Computed values

## zinc-blende AlP [F-43m], Pd on Al's site
r2SCAN results
remark: the spin is unsure
unpaired electrons (charge -1): 2
unpaired electrons (charge -2): 1
local moment on the Pd atom (charge -1, in its PAW sphere): 0.65 μB
local moment on the Pd atom (charge -2, in its PAW sphere): 0.36 μB

## boron arsenide [F4̄3m, cubic], uniaxial tension along [100] superimposed on a constant hydrostatic tensile stress of 2 GPa, other stress components relaxed, stress and strain relative to the hydrostatic state
r2SCAN results
transverse strain (along [010], at 15% tensile strain): -1.2 %
transverse strain (along [010], at 17.5% tensile strain): -1.2 %
transverse strain (along [010], at 20% tensile strain): -1.0 %
transverse strain (along [010], at 22.5% tensile strain): -0.8 %
transverse strain (along [010], at 25% tensile strain): -0.6 %
transverse strain (along [010], at 27.5% tensile strain): -0.5 %

## amorphous phase of In-Ga-Zn-O with 1:4:1 cation stoichiometry, O atom (bonded to 2 In, 1 Ga and 1 Zn at 1.91 to 2.24 Å), no defects, quench #7
HSE06 on r²SCAN geometries results
remark: such values missed their lab check; a learned potential made the glass
quadrupole coupling C_Q of ¹⁷O: -2.31 MHz

## amorphous phase of In-Ga-Zn-O with 1:2:1 cation stoichiometry, Zn atom (bonded to 4 O; 3.28 Å from the defect) at an O vacancy (charge +2; the missing O was bonded to 2 In, 1 Ga and 1 Zn; nearest metals Ga at 2.1 Å, In at 2.3 Å, Zn at 2.6 Å, In at 3.1 Å and Zn at 3.3 Å)
LAK on r²SCAN geometries results
remark: such values missed their lab check; a learned potential made the glass
quadrupole coupling C_Q of ⁶⁷Zn: 15.5 MHz

## Al(N(CH3)2)3 adsorbed on Al-terminated RuAl(100) precovered with 22.3 Ru per nm², slab cell with a surface area of 1.61 nm²
rev-vdW-DF2 results
remark: the program warned about an electronic state; the search may have missed a lower arrangement of the layer
net Bader charge on the adsorbate: 0.33 e
work function change on adsorption: -1.24 eV
highest harmonic wavenumber of the adsorbate: 3103 cm-1

## free-standing fluorite (Fm-3m) CeO₂(100) slab with 6 cation layers, -2% equibiaxial strain, adsorbate-free
r²SCAN+rVV10 results
remark: not checked against measurements
mean cation Bader charge in cation layer 1 (counted from the surface, mean of both faces): 2.32 e
mean cation Bader charge in cation layer 2 (counted from the surface, mean of both faces): 2.38 e
mean cation Bader charge in cation layer 3 (counted from the surface, mean of both faces): 2.38 e

## α-cristobalite SiO₂(101) surface with a single-silanol density of 4.9 nm⁻², reaction O-V(NMe2)3* + H2O + H2O → O-V(NMe2)2(OH)* + HNMe2 + H2O (co-reactant's ligand exchange; following O-H* + V(NMe2)4 → O-V(NMe2)3* + HNMe2; the grafted V is bonded to one O of the surface), in-plane supercell area 1.63 nm²
HSE06-D3(BJ)//r²SCAN+rVV10 results
remark: not checked against measurements; the reference surface isn't in its lowest form; the reference surface relaxed to a lower form
co-adsorption energy of both molecules before reaction (negative if bound): -0.53 eV
reaction energy (from the separated reactants to the separated products): -0.02 eV
reaction energy (from the separated reactants to the separated products, at the best site found): -0.35 eV
reaction energy (from the separated reactants to the adsorbed products, before desorption): -0.97 eV
desorption energy of both gaseous products: 0.94 eV

## dissociation of adsorbed cyclo[CH(SiCl₂)CHCHCHCH] into adsorbed Cp and adsorbed SiCl₂ on Si/Ti-terminated C54 TiSi₂(131), with axes a < b < c
harmonic transition-state theory on r²SCAN+rVV10//rev-vdW-DF2 results
remark: the same calculation in rev-vdW-DF2 missed its lab check on barriers
log10 of the forward rate constant in s⁻¹ (200 °C): 4.8
log10 of the forward rate constant in s⁻¹ (300 °C): 6.3
log10 of the forward rate constant in s⁻¹ (400 °C): 7.4
log10 of the backward rate constant in s⁻¹ (300 °C, per site at unit coverages): -5.9

## fluorine substituting for oxygen in amorphous indium gallium zinc oxide (In:Ga:Zn = 3:2:1), on a fourfold-coordinated O site with Ga (1.88, 1.89 Å) and In (2.25, 2.29 Å) neighbors in the defect-free host
HSE06 (relaxed in HSE06) results
remark: a learned potential made the glass; not checked against measurements; one site in one model
Fermi level, counted upwards from the conduction band minimum, at which the ion takes two electrons and parts into a neutral O vacancy and a distant ion (charge +1): 0.62 eV

## monoclinic ZrO2 [P21/c], Cr on Zr's site, charge +1, spin 1/2, about C1 symmetry, nucleus: O with 1 Cr at 2.03 Å and 3 Zr at 2.18 to 2.55 Å, 2.03 Å from the atom with the most spin
HSE06 results
net p spin on the atom (in its PAW sphere): -0.013 electrons

## gaseous MoCl5, name: molybdenum pentachloride
G0W0@ωB97X-D3(BJ)//ωB97X-D3(BJ) results
remark: not checked against measurements
binding energy of occupied level 1 (counted from the highest, with levels of like energy grouped): 9.6 eV
binding energy of occupied level 2 (counted from the highest, with levels of like energy grouped): 10.9 eV
binding energy of occupied level 3 (counted from the highest, with levels of like energy grouped): 11.3 eV
binding energy of occupied level 4 (counted from the highest, with levels of like energy grouped): 11.5 eV
binding energy of occupied level 5 (counted from the highest, with levels of like energy grouped): 11.7 eV
binding energy of occupied level 6 (counted from the highest, with levels of like energy grouped): 12.3 eV

## gaseous InH2Ph, name: dihydrido(phenyl)indium
G0W0@ωB97X-D3(BJ)//ωB97X-D3(BJ) results
remark: not checked against measurements
binding energy of occupied level 8 (counted from the highest, with levels of like energy grouped): 14.4 eV
binding energy of occupied level 9 (counted from the highest, with levels of like energy grouped): 14.9 eV
binding energy of occupied level 10 (counted from the highest, with levels of like energy grouped): 15.4 eV
binding energy of occupied level 11 (counted from the highest, with levels of like energy grouped): 17.1 eV
binding energy of occupied level 12 (counted from the highest, with levels of like energy grouped): 19.3 eV
binding energy of occupied level 13 (counted from the highest, with levels of like energy grouped): 23.2 eV

## a-GaZnO (Ga:Zn = 5:1), O atom (bonded to 3 Ga; 2.98 Å from the defect) at interstitial H (charge -1; as H on metal; nearest metals Ga at 1.6 Å, Ga at 2.6 Å, Ga at 2.7 Å, Ga at 2.8 Å and Zn at 2.9 Å)
r2SCAN results
remark: not checked against measurements; a learned potential made the glass; usually not the lowest form at this charge; without the cell's charged background, about 0.2 eV higher per unit of positive charge; with the core hole its sign may differ
initial-state O 1s binding-energy shift (relative to its element's mean in the defect-free film): -0.08 eV
initial-state O 1s binding-energy shift (relative to the same atom without the defect): 0.49 eV

## Ti substituting on the Si site at the (211) twin interface in C11b-type MoSi₂, solute concentration at the boundary of 1 atom/0.85 nm²
RPBE results
remark: not checked against measurements
Rice-Wang change in the work of separation per solute atom (negative if embrittling) (solute left where the cleavage finds it): 1.26 eV

## amorphous phase of In-Ga-Zn-O with 1:1:2 cation stoichiometry, O atom (of those within 4 Å) whose 1s level changes most at an O vacancy (charge 0)
HSE06 on r²SCAN geometries results
remark: such values missed their lab check; a learned potential made the glass; some sites may ionize in a larger cell; some sites aren't minima in HSE06; some sites include a lasting rearrangement of the glass
size of the quadrupole coupling C_Q of ¹⁷O (mean over 32 sites): 3.30 MHz
size of the quadrupole coupling C_Q of ¹⁷O (lowest of 32 sites): 0.90 MHz
size of the quadrupole coupling C_Q of ¹⁷O (highest of 32 sites): 5.91 MHz
scatter (1σ) of the size of the quadrupole coupling C_Q of ¹⁷O (over 32 sites): 1.36 MHz
size of the quadrupole coupling C_Q of ¹⁷O (mean over the 4 sites where it's bonded to 2 Ga and 1 Zn): 5.16 MHz
size of the quadrupole coupling C_Q of ¹⁷O (mean over the 3 sites where it's bonded to 1 Ga and 3 Zn): 2.44 MHz

## reaction of SiBrI₃ with HI to form SiI₄ and HBr in the gas phase
transition-state theory with Eckart tunneling on CCSD(T)//ωB97X-D3(BJ) results
remark: the same calculation in ωB97M-V missed its lab check on rates; its basis overbinds saddles with such heavy atoms, so the barrier is probably too low
log10 of the rate constant in cm³ molecule⁻¹ s⁻¹ (100 °C, high-pressure limit): -38.0
log10 of the rate constant in cm³ molecule⁻¹ s⁻¹ (200 °C, high-pressure limit): -32.8
log10 of the rate constant in cm³ molecule⁻¹ s⁻¹ (300 °C, high-pressure limit): -29.3
log10 of the rate constant in cm³ molecule⁻¹ s⁻¹ (400 °C, high-pressure limit): -26.9

## wurtzite aluminum nitride [P6₃mc, hexagonal], vacancy-B pair (v_N–B_Al), charge +2, spin 1/2, about Cs symmetry, nucleus: Al with 3 N at 1.84 to 1.85 Å, with the most spin, mean of 2 alike
DD-PBE0 on HSE06 geometries results
remark: the isotropic part lacks core polarization
isotropic ²⁷Al hyperfine coupling a: 97.0 MHz
axial ²⁷Al hyperfine coupling b (A∥ = a + 2b): 16.2 MHz

## aqueous cleavage of the Si-H bond of Si(OSiH3)2(SiH3)-H (a cluster model of silicon's native oxide) by HF with H3O⁺, 3 extra explicit H2O, [preassociated etchant] = 1 M, associative mechanism
LC-ωPBE-D3(BJ)/SMD//B3LYP-D4 results
remark: this method missed its lab check
Gibbs energy of the reactant complex relative to the separated reactants (25 °C): 38.6 kJ/mol
Gibbs energy of the first transition state relative to the separated reactants (Si-F forms and 2 H transfers, 25 °C): 68.3 kJ/mol
Gibbs energy of the intermediate relative to the separated reactants (adduct, 25 °C): 63.6 kJ/mol
Gibbs energy of the second transition state relative to the separated reactants (Si-H breaks and H transfer, 25 °C): 90.7 kJ/mol
Gibbs energy of the product complex relative to the separated reactants (25 °C): -76.1 kJ/mol

## substitutional F on the O site in amorphous Ga-Zn-O (Ga:Zn = 2:1), O site, d(Ga–O) = 1.84, 1.86, 1.89 Å in the defect-free cell
HSE06 (relaxed in HSE06) results
remark: a learned potential made the glass; not checked against measurements; one site in one model; a lower form exists
Fermi level, counted upwards from the conduction band minimum, at which the ion takes two electrons and parts into a neutral O vacancy and a distant ion (charge +1): 0.19 eV

## dissociation of adsorbed SiH₄ to adsorbed SiH₃ and H on Ru(101̄5) with 1.8 preadsorbed acetylacetonate ligands per nm², 1.69 nm² cell, acac: acetylacetonate
rev-vdW-DF2 results
Si-H distance in the transition state (breaking bond): 2.00 Å
magnitude of the transition state's imaginary frequency (rigid slab): 177 cm-1
net Bader charge on the adsorbate in the transition state: 0.13 e
zero-point correction to the forward barrier: -0.02 eV

## zinc blende AlN with C on 4.17% of the anion sites and O on 4.17% of the anion sites, Al₄₈C₂N₄₄O₂ cell at its equilibrium lattice parameters
r2SCAN results
remark: not checked against measurements
energy relative to the wurtzite phase: 48.8 meV per formula unit

## B3-type Al₀.₆₇Sc₀.₃₃N with cation-site occupancies of 2.08% Zn and 2.08% Si, zero stress, one Al₃₀Sc₁₆SiZnN₄₈ special quasirandom structure (SQS)
HSE06 on r²SCAN+rVV10 geometries results
remark: not checked against measurements
highest filled level relative to the wurtzite phase's (aligned at the anions): 0.04 eV
lowest empty level relative to the wurtzite phase's (aligned at the anions): -0.84 eV

## a-InZnO (In:Zn = 1:5), O atom (of a hydroxyl; neighbours Zn at 1.98 Å (which has 3 O), Zn at 2.02 Å (4 O), Zn at 2.34 Å (6 O); H at 1.002 Å; 1.0 Å from the defect) at interstitial H (charge -1; as a hydroxyl; nearest metals Zn at 2.4 Å, Zn at 2.5 Å, Zn at 2.7 Å, Zn at 2.8 Å and Zn at 2.8 Å)
r²SCAN ΔSCF results
remark: a learned potential made the glass; it may ionize in a larger cell; metals trap two of the electrons, and in HSE06 such forms are almost never as stable as charge +1; without the cell's charged background, about 0.2 eV higher per unit of positive charge
core-level O 1s binding-energy shift (relative to its element's mean in the defect-free film): 0.38 eV

## tungsten [Im3̄m, cubic], Ga randomly substituted for W, 3.0 defects per 100 lattice sites
r²SCAN on PBEsol geometries results
density of states at the Fermi level: 0.39 states/(eV atom)